DFT-PBEsol gives tetragonal SrCsICl$_2$ in P4mm (remark: doubtful: it includes the strain energy of another functional's geometry) a mixing energy relative to CsSrCl$_3$ and CsSrI$_3$ in the P1 structure of -13.46 meV per atom.
DFT-PBEsol predicts that CsSrI2Cl in Pm (remark: doubtful: it includes the strain energy of another functional's geometry) has a mixing energy relative to CsSrCl$_3$ and CsSrI$_3$ in the P1 structure of -3.313 meV per atom.